compound, method, work of separation [J/m²], shortest distance across [Å], contact potential [eV]
Im-3m Ta (110)/P63/mmc Ti (10-10), r2SCAN+rVV10, 4.52, 2.51, 0.97